DFT results

Crystal & Space group & Case & Theory & Theoretical band gap [eV] \\
\hline
CdZrCSe & P3m1, no. 156 & (11$\bar{2}$0) facet, slab thickness = 4.0 Å & PBE0@PBE & 2.86 \\